Q: What does r2SCAN+rVV10 give for Th2OsI2 in R-3m?
A: The Th 6d partial density of states at the Fermi level per eV per Th atom is 0.32, the Th 5f partial density of states at the Fermi level per eV per Th atom is 0.077, the Os 5d partial density of states at the Fermi level per eV per Os atom is 0.049 and the I 5p partial density of states at the Fermi level per eV per I atom is 0.033.

Q: What does r2SCAN give for Ca5Mg4 in I4/mmm?
A: The Ca 3d partial density of states at the Fermi level per eV per Ca atom is 0.66.

Q: What does r2SCAN give for Bi2Ti in Fddd?
A: The Ti 3d partial density of states at the Fermi level per eV per Ti atom is 0.64, the Bi 6s partial density of states at the Fermi level per eV per Bi atom is 0.019 and the Bi 6p partial density of states at the Fermi level per eV per Bi atom is 0.23.

Task: estimate the r2SCAN result for Y3MgRuIr2Zn2 in Amm2.
Answer: Y 4d partial density of states at the Fermi level per eV per Y atom 0.39, Ru 4d partial density of states at the Fermi level per eV per Ru atom 0.45, Ir 5d partial density of states at the Fermi level per eV per Ir atom 0.23 and Zn 3d partial density of states at the Fermi level per eV per Zn atom 0.008

Task: estimate the r2SCAN result for Ag2Ca3Mg in P4/mmm.
Answer: Ca 3d partial density of states at the Fermi level per eV per Ca atom 0.87 and Ag 4d partial density of states at the Fermi level per eV per Ag atom 0.030

Q: What does r2SCAN give for Ba2Zn3 in Cmce?
A: The Ba 5d partial density of states at the Fermi level per eV per Ba atom is 1.07 and the Zn 3d partial density of states at the Fermi level per eV per Zn atom is 0.007.

Q: What does r2SCAN give for Au7In3 in P-3c1?
A: The Au 5d partial density of states at the Fermi level per eV per Au atom is 0.067, the In 5s partial density of states at the Fermi level per eV per In atom is 0.11 and the In 5p partial density of states at the Fermi level per eV per In atom is 0.31.

Q: What does r2SCAN+rVV10 give for BiIn2Se4 in Imma?
A: The Bi 6s partial density of states at the Fermi level per eV per Bi atom is 0.003, the Bi 6p partial density of states at the Fermi level per eV per Bi atom is 0.11, the In 5s partial density of states at the Fermi level per eV per In atom is 0.29, the In 5p partial density of states at the Fermi level per eV per In atom is 0.12 and the Se 4p partial density of states at the Fermi level per eV per Se atom is 0.14.

Q: What does r2SCAN+rVV10 give for Ag3AuBa2Sb4 in P-4m2?
A: The Ba 5d partial density of states at the Fermi level per eV per Ba atom is 0.22, the Ag 4d partial density of states at the Fermi level per eV per Ag atom is 0.091, the Au 5d partial density of states at the Fermi level per eV per Au atom is 0.15, the Sb 5s partial density of states at the Fermi level per eV per Sb atom is 0.031 and the Sb 5p partial density of states at the Fermi level per eV per Sb atom is 0.53.

Task: estimate the r2SCAN result for Y2CoB6 in Pbam.
Answer: Y 4d partial density of states at the Fermi level per eV per Y atom 0.25, Co 3d partial density of states at the Fermi level per eV per Co atom 0.50 and B 2p partial density of states at the Fermi level per eV per B atom 0.12

Q: What does r2SCAN give for GeMn6V in P4/mmm?
A: The V 3d partial density of states at the Fermi level per eV per V atom is 0.47, the Mn 3d partial density of states at the Fermi level per eV per Mn atom is 0.67, the Ge 4s partial density of states at the Fermi level per eV per Ge atom is 0.032 and the Ge 4p partial density of states at the Fermi level per eV per Ge atom is 0.17.

Q: What does r2SCAN give for Zr6AsS2 in Pnnm?
A: The Zr 4d partial density of states at the Fermi level per eV per Zr atom is 0.87, the As 4s partial density of states at the Fermi level per eV per As atom is 0.008, the As 4p partial density of states at the Fermi level per eV per As atom is 0.052 and the S 3p partial density of states at the Fermi level per eV per S atom is 0.080.

Task: estimate the r2SCAN result for Ni5Pd5Pt2 in C2/m.
Answer: Ni 3d partial density of states at the Fermi level per eV per Ni atom 1.42, Pd 4d partial density of states at the Fermi level per eV per Pd atom 0.61 and Pt 5d partial density of states at the Fermi level per eV per Pt atom 0.59

Task: estimate the r2SCAN+rVV10 result for La6P2Sb3Te in C2/m.
Answer: La 5d partial density of states at the Fermi level per eV per La atom 0.33, La 4f partial density of states at the Fermi level per eV per La atom 0.040, Sb 5s partial density of states at the Fermi level per eV per Sb atom 0.001, Sb 5p partial density of states at the Fermi level per eV per Sb atom 0.068, P 3p partial density of states at the Fermi level per eV per P atom 0.046 and Te 5s partial density of states at the Fermi level per eV per Te atom 0.001

Q: What does r2SCAN+U give for SrMn2O6 in P-31m?
A: The Sr 4d partial density of states at the Fermi level per eV per Sr atom is 0.043, the Mn 3d partial density of states at the Fermi level per eV per Mn atom is 0.41 and the O 2p partial density of states at the Fermi level per eV per O atom is 0.49.

Q: What does r2SCAN give for κ-FeHf9W4?
A: The Hf 5d partial density of states at the Fermi level per eV per Hf atom is 0.74, the W 5d partial density of states at the Fermi level per eV per W atom is 0.75 and the Fe 3d partial density of states at the Fermi level per eV per Fe atom is 0.99.

Q: What does r2SCAN give for AuSn3 in I4/mmm?
A: The Au 5d partial density of states at the Fermi level per eV per Au atom is 0.066, the Sn 5s partial density of states at the Fermi level per eV per Sn atom is 0.041 and the Sn 5p partial density of states at the Fermi level per eV per Sn atom is 0.36.

Task: estimate the r2SCAN result for IrMg3Sr in P4/nmm.
Answer: Sr 4d partial density of states at the Fermi level per eV per Sr atom 0.87 and Ir 5d partial density of states at the Fermi level per eV per Ir atom 0.15

Task: estimate the r2SCAN result for LiTb5Sn3 in P63/mcm.
Answer: Tb 5d partial density of states at the Fermi level per eV per Tb atom 0.82, Sn 5s partial density of states at the Fermi level per eV per Sn atom 0.010 and Sn 5p partial density of states at the Fermi level per eV per Sn atom 0.16

Task: estimate the r2SCAN result for LaPd4Sb in Cmmm.
Answer: La 5d partial density of states at the Fermi level per eV per La atom 0.54, La 4f partial density of states at the Fermi level per eV per La atom 0.046, Pd 4d partial density of states at the Fermi level per eV per Pd atom 0.26, Sb 5s partial density of states at the Fermi level per eV per Sb atom 0.082 and Sb 5p partial density of states at the Fermi level per eV per Sb atom 0.40

Q: What does r2SCAN give for Ir4Si3TiY2 in P-4m2?
A: The Y 4d partial density of states at the Fermi level per eV per Y atom is 0.54, the Ti 3d partial density of states at the Fermi level per eV per Ti atom is 0.98, the Ir 5d partial density of states at the Fermi level per eV per Ir atom is 0.25 and the Si 3p partial density of states at the Fermi level per eV per Si atom is 0.28.

Q: What does r2SCAN give for AgNTi2 in R-3m?
A: The Ti 3d partial density of states at the Fermi level per eV per Ti atom is 0.47, the Ag 4d partial density of states at the Fermi level per eV per Ag atom is 0.048 and the N 2p partial density of states at the Fermi level per eV per N atom is 0.031.

Task: estimate the r2SCAN result for Zr8Co2Zn in C2/m.
Answer: Zr 4d partial density of states at the Fermi level per eV per Zr atom 0.50, Co 3d partial density of states at the Fermi level per eV per Co atom 0.38 and Zn 3d partial density of states at the Fermi level per eV per Zn atom 0.013

Q: What does r2SCAN give for BCr in Pnma?
A: The Cr 3d partial density of states at the Fermi level per eV per Cr atom is 1.59 and the B 2p partial density of states at the Fermi level per eV per B atom is 0.11.